First-principles data

At the r2SCAN + spin-orbit coupling level, electron transport in CaAg2O4 (I4_1/a) (remark: The undoped crystal's own electrons and holes change the coefficient by 10 μV/K or more up to 10¹⁸ per cm³ at 900 K, and the second set's often at heavier doping and lower temperature too. Those values hang on the gap, and on giving electrons and holes the same relaxation time. r2SCAN usually makes a gap too narrow. HSE06 gives these bands a gap of 2.48 eV) shows a Seebeck coefficient at 900 K (doping 1e+18 per cm³) of -677 μV/K, a Seebeck coefficient at 900 K (doping 1e+19 per cm³) of -522 μV/K, a Seebeck coefficient at 900 K (doping 1e+20 per cm³) of -325 μV/K and a Seebeck coefficient at 900 K (doping 1e+21 per cm³) of -138 μV/K.

At the HSE06 + spin-orbit coupling level, holes in normal spinel Mg2SnO4 (Fd-3m) shows a Seebeck coefficient at 900 K (doping 1e+18 per cm³) of 855 μV/K, a Seebeck coefficient at 900 K (doping 1e+19 per cm³) of 657 μV/K, a Seebeck coefficient at 900 K (doping 1e+20 per cm³) of 459 μV/K and a Seebeck coefficient at 900 K (doping 1e+21 per cm³) of 263 μV/K.

At the r2SCAN + spin-orbit coupling level, holes in Mg2TeSe (Cm) shows a Seebeck coefficient at 900 K (doping 1e+18 per cm³) of 702 μV/K, a Seebeck coefficient at 900 K (doping 1e+19 per cm³) of 504 μV/K, a Seebeck coefficient at 900 K (doping 1e+20 per cm³) of 306 μV/K and a Seebeck coefficient at 900 K (doping 1e+21 per cm³) of 115 μV/K.

At the r2SCAN+U + spin-orbit coupling level, electrons in AlWO4 (C2/m) shows a Seebeck coefficient at 900 K (doping 1e+18 per cm³) of -822 μV/K, a Seebeck coefficient at 900 K (doping 1e+19 per cm³) of -623 μV/K, a Seebeck coefficient at 900 K (doping 1e+20 per cm³) of -425 μV/K and a Seebeck coefficient at 900 K (doping 1e+21 per cm³) of -226 μV/K.

According to HSE06 + spin-orbit coupling, electron transport in RbBiSiS4 (P2_1/c) has a Seebeck coefficient at 900 K (doping 1e+18 per cm³) of -658 μV/K, a Seebeck coefficient at 900 K (doping 1e+19 per cm³) of -460 μV/K, a Seebeck coefficient at 900 K (doping 1e+20 per cm³) of -263 μV/K and a Seebeck coefficient at 900 K (doping 1e+21 per cm³) of -78 μV/K.

According to HSE06 + spin-orbit coupling, electrons in KZn(BH4)Cl2 (P21/m) has a Seebeck coefficient at 900 K (doping 1e+18 per cm³) of -569 μV/K, a Seebeck coefficient at 900 K (doping 1e+19 per cm³) of -372 μV/K, a Seebeck coefficient at 900 K (doping 1e+20 per cm³) of -186 μV/K and a Seebeck coefficient at 900 K (doping 1e+21 per cm³) of -65 μV/K.

At the r2SCAN + spin-orbit coupling level, mobile holes (h⁺) in Ge2TeSe (Pm) (remark: The undoped crystal's own electrons and holes change the coefficient by 10 μV/K or more up to 10¹⁸ per cm³ at 300 K, up to 10¹⁹ at 600 K and up to 10²⁰ at 900 K, and the second set's often at heavier doping and lower temperature too. Those values hang on the gap, and on giving electrons and holes the same relaxation time. r2SCAN usually makes a gap too narrow. HSE06 gives these bands a gap of 0.11 eV) shows a Seebeck coefficient at 900 K (doping 1e+18 per cm³) of 57 μV/K, a Seebeck coefficient at 900 K (doping 1e+19 per cm³) of 96 μV/K, a Seebeck coefficient at 900 K (doping 1e+20 per cm³) of 205 μV/K and a Seebeck coefficient at 900 K (doping 1e+21 per cm³) of 100 μV/K.

According to r2SCAN + spin-orbit coupling, holes in Ba3Sc4O9 (R-3) has a Seebeck coefficient at 900 K (doping 1e+18 per cm³) of 821 μV/K, a Seebeck coefficient at 900 K (doping 1e+19 per cm³) of 623 μV/K, a Seebeck coefficient at 900 K (doping 1e+20 per cm³) of 426 μV/K and a Seebeck coefficient at 900 K (doping 1e+21 per cm³) of 239 μV/K.